Q: What does GGA-PBE give for Hf2ZrGeO8 in Pmm2?
A: The mean atomic volume is 11.2 Å³/atom.